Calculated properties

C5H3I2N (space group Fmm2, #42), P = 3 GPa by PBEsol0 => computed energy band gap 4.3 eV
MgPd4O8 (space group R-3m, #166) by PBEsol+DMFT => computed energy band gap 1.1 eV
Al3S2 (space group R-3m, #166) by HSE06 => computed energy band gap 0.0 eV
FeGa3 (space group P42/mnm), +4.5% shear strain between [100] and [001] by HSE06 => computed energy band gap 0.9 eV
SrPdCl6 (space group R-3m, #166) by PBEsol+DMFT => computed energy band gap 1.4 eV
LaRu2Si2 (space group I4/mmm, #139) by HSE06 => computed energy band gap 0.0 eV; vs experimental value: band gap 0 eV (ThCr2Si2 type, a metal, no gap)
CO2 (space group Pbcn, #60), under biaxial strain of -1.5% in the (100) plane by r2SCAN+D3(BJ) => computed energy band gap 7.3 eV
BaPbF6 (space group R-3, #148) by DSH => computed energy band gap 7.9 eV